Simulation summary

Formula, System, Functional, Remark, Result
clean TiN(100), "reaction Mo(NtBu)2(NMe2)2 → Mo(NtBu)2(NMe2)* + NMe2* (Mo(NtBu)2(NMe2)2 = bis(tert-butylimido)bis(dimethylamido)molybdenum) at a full inhibitor layer of butanethiol (bound by BuSH → C4H9S* + ½ H2; 5.6 per nm²), less one molecule per cell,, 1.78 nm² cell, gas at 10 Pa", transition-state theory on rev-vdW-DF2//r2SCAN+rVV10, "not checked against measurements; a surface atom is drawn up, over an unknown barrier; from a constrained structure, not a true saddle; its electronic state is in doubt; the final products' energy is unknown; the reference layer relaxed to a lower form; with estimated vibrations", "common logarithm of the net per-site reaction rate in s⁻¹ at 150 °C, competition from other reactions ignored -71.0; common logarithm of the net per-site reaction rate in s⁻¹ at 250 °C, competition from other reactions ignored -58.8; common logarithm of the net per-site reaction rate in s⁻¹ at 350 °C, competition from other reactions ignored -50.5"
"methylated amorphous SiO2 as a model for SiOCH, with 2.8 Si–CH3 nm⁻² and 1.4 OH nm⁻²", "reaction O-H* + Hf(MeCp)2Me(OMe) → O-Hf(MeCp)2Me* + MeOH (Hf(MeCp)2Me(OMe) = methoxo(methyl)bis(methylcyclopentadienyl)hafnium), 1.45 nm² cell, gas at 10 Pa", transition-state theory on r2SCAN+rVV10, this method missed its lab check on sticking probabilities; one patch of a glass that a learned potential made; the slab may have a lower form, "common logarithm of the net per-site reaction rate in s⁻¹ at 150 °C, competition from other reactions ignored 1.6; common logarithm of the net per-site reaction rate in s⁻¹ at 250 °C, competition from other reactions ignored 0.4; common logarithm of the net per-site reaction rate in s⁻¹ at 350 °C, competition from other reactions ignored -0.4; common logarithm of the net per-site reaction rate in s⁻¹ at 450 °C, competition from other reactions ignored -0.9"
amorphous Al2O3 surface with an OH density of 7.2 nm⁻², "reaction [C4H12NSi]* + Mo(MeCp)(CO)2(NO) → [C4H12NSi]Mo(MeCp)(CO)(NO)* + CO (Mo(MeCp)(CO)2(NO) = dicarbonyl(methylcyclopentadienyl)(nitrosyl)molybdenum) at a full inhibitor layer of bis(dimethylamino)dimethylsilane (bound by SiMe2(NMe2)2 + H* → SiC4H12N* + C2H7N; 1.8 per nm²), less one molecule per cell,, 1.11 nm² cell, gas at 10 Pa", transition-state theory on r2SCAN+rVV10, not checked against measurements; an unconfirmed saddle; one patch of a glass that a learned potential made; the slab has a lower form; with estimated vibrations, "common logarithm of the net per-site reaction rate in s⁻¹ at 150 °C, competition from other reactions ignored -15.7; common logarithm of the net per-site reaction rate in s⁻¹ at 250 °C, competition from other reactions ignored -13.1; common logarithm of the net per-site reaction rate in s⁻¹ at 350 °C, competition from other reactions ignored -11.4"
clean (0001) facet of Ru, "reaction Hf(MeCp)2Me(OMe) → Hf(MeCp)2(OMe)* + Me* (Hf(MeCp)2Me(OMe) = methoxo(methyl)bis(methylcyclopentadienyl)hafnium) at a full inhibitor layer of butanethiol (bound by BuSH → C4H9S* + ½ H2; 5.7 per nm²), 1.57 nm² cell, gas at 10 Pa", transition-state theory on r2SCAN+rVV10, "not checked against measurements; a surface atom is drawn up, over an unknown barrier; from a constrained structure, not a true saddle; the final products' energy is unknown; the inhibitors move aside, over an unknown barrier; with estimated vibrations", "common logarithm of the net per-site reaction rate in s⁻¹ at 150 °C, competition from other reactions ignored -74.6; common logarithm of the net per-site reaction rate in s⁻¹ at 250 °C, competition from other reactions ignored -61.2; common logarithm of the net per-site reaction rate in s⁻¹ at 350 °C, competition from other reactions ignored -52.1"
clean (110) facet of W, "reaction MoCp2H2 → MoH(C5H5)2* + H* (MoCp2H2 = bis(cyclopentadienyl)dihydridomolybdenum) at a full inhibitor layer of (dimethylamino)trimethylsilane (bound by SiMe3(NMe2) → SiC5H14N* + ½ H2; 2.0 per nm²), less one molecule per cell,, 1.48 nm² cell, gas at 10 Pa", transition-state theory on rev-vdW-DF2//r2SCAN+rVV10, "not checked against measurements; assumes that the H is carried off; from a constrained structure, not a true saddle; with estimated vibrations", "common logarithm of the net per-site reaction rate in s⁻¹ at 150 °C, competition from other reactions ignored 4.2; common logarithm of the net per-site reaction rate in s⁻¹ at 250 °C, competition from other reactions ignored 4.2; common logarithm of the net per-site reaction rate in s⁻¹ at 350 °C, competition from other reactions ignored 4.1"
amorphous HfO2 surface with an OH density of 6.7 nm⁻², "reaction HfCp2Cl2 → Hf(C5H5)2Cl* + Cl* (HfCp2Cl2 = dichlorobis(cyclopentadienyl)hafnium), 1.19 nm² cell, gas at 10 Pa", transition-state theory on r2SCAN+rVV10, "this method missed its lab check on sticking probabilities; a lower path may exist; one patch of a glass that a learned potential made; the product can fall back, so it assumes a further step that takes 1 s", "common logarithm of the net per-site reaction rate in s⁻¹ at 150 °C, competition from other reactions ignored 0.3; common logarithm of the net per-site reaction rate in s⁻¹ at 250 °C, competition from other reactions ignored -1.7; common logarithm of the net per-site reaction rate in s⁻¹ at 350 °C, competition from other reactions ignored -3.8; common logarithm of the net per-site reaction rate in s⁻¹ at 450 °C, competition from other reactions ignored -5.3"
amorphous Si3N4 with 4.3 NH2 and 4.3 NH per nm², "reaction N-H* + HfCl4 → N-HfCl3* + HCl at a full inhibitor layer of 1,2-ethanedithiol (bound by ethanedithiol + NH2* → C2H5S2* + NH3; 3.4 per nm²), less one molecule per cell,, 1.16 nm² cell, gas at 10 Pa", transition-state theory on optB88-vdW//r2SCAN+rVV10, not checked against measurements; a lower path may exist; an unconfirmed saddle; its edge-sharing tetrahedra may be unusually reactive; one patch of a glass that a learned potential made; other bonds change too; the reference layer relaxed to a lower form; the slab has a lower form; with estimated vibrations, "common logarithm of the net per-site reaction rate in s⁻¹ at 150 °C, competition from other reactions ignored -5.5; common logarithm of the net per-site reaction rate in s⁻¹ at 250 °C, competition from other reactions ignored -4.1; common logarithm of the net per-site reaction rate in s⁻¹ at 350 °C, competition from other reactions ignored -3.7"
clean (110) facet of Mo, "reaction thiophene → C4H4S* (with its ring open), 1.12 nm² cell, gas at 10 Pa", transition-state theory on optB88-vdW//r2SCAN+rVV10, r2SCAN+rVV10 missed its lab check on sticking probabilities; the saddle may be that of another motion, "common logarithm of the net per-site reaction rate in s⁻¹ at 150 °C, competition from other reactions ignored 4.4; common logarithm of the net per-site reaction rate in s⁻¹ at 250 °C, competition from other reactions ignored 4.4; common logarithm of the net per-site reaction rate in s⁻¹ at 350 °C, competition from other reactions ignored 4.4; common logarithm of the net per-site reaction rate in s⁻¹ at 450 °C, competition from other reactions ignored 4.3"
surface product of Ru(CpEt)2 + O-H* → O-Ru(CpEt)* + HCpEt on a-TiO2 with 4.1 OH sites per square nanometer, "reaction Ru(EtCp)* + H2 → RuH* + EtCpH, 1.46 nm² cell, gas at 10 Pa", transition-state theory on r2SCAN+rVV10, not checked against measurements; a lower path may exist; includes a rearrangement of the surface; one patch of a glass that a learned potential made; other bonds change too; the adsorbed molecule has a nearly broken bond; the saddle may be that of another motion; with estimated vibrations, "common logarithm of the net per-site reaction rate in s⁻¹ at 150 °C, competition from other reactions ignored -41.4; common logarithm of the net per-site reaction rate in s⁻¹ at 250 °C, competition from other reactions ignored -33.0; common logarithm of the net per-site reaction rate in s⁻¹ at 350 °C, competition from other reactions ignored -27.3; common logarithm of the net per-site reaction rate in s⁻¹ at 450 °C, competition from other reactions ignored -23.2"
amorphous Ta2O5 surface with an OH density of 4.7 nm⁻², "reaction O-H* + Ru(EtCp)2 → O-Ru(EtCp)* + EtCpH (Ru(EtCp)2 = bis(ethylcyclopentadienyl)ruthenium) at a full inhibitor layer of trimethoxy(propyl)silane (bound by Si(nPr)(OMe)3 + H* → SiC5H13O2* + CH4O; 1.6 per nm²), less one molecule per cell,, 1.27 nm² cell, gas at 10 Pa", transition-state theory on HSE06-D3(BJ)//r2SCAN+rVV10, "not checked against measurements; from a constrained structure, not a true saddle; one patch of a glass that a learned potential made; the product can fall back, so it assumes a further step that takes 1 s; the slab has a lower form; with estimated vibrations", "common logarithm of the net per-site reaction rate in s⁻¹ at 150 °C, competition from other reactions ignored -12.6; common logarithm of the net per-site reaction rate in s⁻¹ at 250 °C, competition from other reactions ignored -10.1; common logarithm of the net per-site reaction rate in s⁻¹ at 350 °C, competition from other reactions ignored -7.8"
clean (111) facet of Cu, "reaction [C4H9O3P]H* + HfCp(NMe2)3 → [C4H9O3P]Hf(C5H5)(NMe2)2* + HNMe2 (HfCp(NMe2)3 = (cyclopentadienyl)tris(dimethylamido)hafnium) at a full inhibitor layer of butylphosphonic acid (bound by BuPO3H2 → PC4H10O3* + ½ H2; 5.4 per nm²), less one molecule per cell,, 1.48 nm² cell, gas at 10 Pa", transition-state theory on r2SCAN+rVV10, "not checked against measurements; from a constrained structure, not a true saddle; the reference layer relaxed to a lower form; the separated products may be too high; with estimated vibrations", "common logarithm of the net per-site reaction rate in s⁻¹ at 150 °C, competition from other reactions ignored -15.4; common logarithm of the net per-site reaction rate in s⁻¹ at 250 °C, competition from other reactions ignored -13.0; common logarithm of the net per-site reaction rate in s⁻¹ at 350 °C, competition from other reactions ignored -11.3"
dimerized Si(100)-(2×1) surface saturated with one H atom per dimer atom, "reaction RuCpEt(CO)2 → Ru(C5H5)(CO)2* + Et* (opening one of the surface's Si-Si bonds; RuCpEt(CO)2 = dicarbonyl(cyclopentadienyl)(ethyl)ruthenium), 1.18 nm² cell, gas at 10 Pa", transition-state theory on rev-vdW-DF2//r2SCAN+rVV10, this method missed its lab check on sticking probabilities; with estimated vibrations, "common logarithm of the net per-site reaction rate in s⁻¹ at 150 °C, competition from other reactions ignored -19.8; common logarithm of the net per-site reaction rate in s⁻¹ at 250 °C, competition from other reactions ignored -16.1; common logarithm of the net per-site reaction rate in s⁻¹ at 350 °C, competition from other reactions ignored -13.5; common logarithm of the net per-site reaction rate in s⁻¹ at 450 °C, competition from other reactions ignored -11.6"